DFT results

r²SCAN predicts that O at the Σ = 5 (310)[001] symmetric tilt grain boundary in bcc W (interstitially segregated, 1.26 solute atoms per square nanometre) has a shortest O–W interatomic distance of 2.02 Å, a q_Bader(O solute) of -1.28 e and an additional expansion perpendicular to the boundary plane vs. the clean boundary of 0.08 Å.